Within PBEsol, the C_i defect in germanium (q = +1, spin S = 1/2) (remark: rough, as its electronic state depends on the k-points) is found to have a distance between C and its nearest Ge neighbour of 1.87 Å and an interatomic distance r(C–Ge) to the 2nd through 3rd closest Ge atoms of 1.94 Å.

The C_Si defect in zinc-blende GeSi (ordered structure, neutral charge state) was studied in PBEsol, where its carbon–germanium distance for the 4 closest germanium neighbors equals 2.11 Å and its spring constant along the C–Ge axis for each of the 4 nearest Ge atoms equals 5.1 eV/Å².